Simulation summary

Crystal & Symmetry & Case & Functional & Remark & Result \\
\hline
B2 HfCo & Pm-3m & (110) surface, 11.1 Å film & PBEsol & - & E_vac − EF 4.02 eV \\
C14 Mg2Y & #194 & (10-10) facet, 10.4 Å slab & PBE & doubtful: it includes the strain energy of another functional's geometry & surface energy σ 0.90 J/m^2 \\
cubic disilver oxide & - & (111) facet, 8.1 Å slab & r2SCAN & - & surface energy σ 0.66 J/m^2 \\
ordered Ge0.5Si0.5C & #186 & neutral C vacancy (VC) (next to 3 Ge and 1 Si), 32-atom supercell & GFN1-xTB (tight binding) & - & computed maximum bandgap in the neighbourhood of the Fermi energy 0.828 eV; computed HOMO-LUMO gap 0.000 eV \\